According to rev-vdW-DF2, AlH3F adsorbed on Al-terminated Al3Ta(110) (remark: some starts fell apart, so it may be short-lived) has a shortest Al-Ta distance (adsorbate Al, surface Ta) of 2.72 angstrom, a d_min(Al_ads-Al_surf) of 2.73 angstrom, a shortest F-Al distance (adsorbate F, surface Al) of 1.91 angstrom, a shortest H-Al distance (adsorbate H, surface Al) of 1.81 angstrom, a length of the Al–F bond in the adsorbed state of 1.88 angstrom and a d_max(Al-H) within the adsorbate of 1.82 angstrom.